O2 adsorbed on clean tetragonal W2N(001) (β-Mo2N type) (coverage 0.68 per nm², intact) was studied in r2SCAN+rVV10 (remark: the program warned about an electronic state; the surface is metastable, as it has a lower form; at best metastable, as a reacted form is lower in r2SCAN+rVV10), where its d_min(O_ads-W_surf) equals 1.96 Å and its largest change in O–O bond distance upon adsorption equals 0.266 Å.